## adsorbed layer of nitrogen atoms on the Si termination of C49-TiSi2(021) (lattice constants a < c < b), 1.36 nm² cell
RPBE//rev-vdW-DF2 results
remark: not checked against measurements; the surface itself rearranges; at best metastable in rev-vdW-DF2; may be far too high, as forms that rebuild the surface were set aside
integral formation energy per adsorbate at 16.2 nm⁻², referred to gaseous N2: -0.42 eV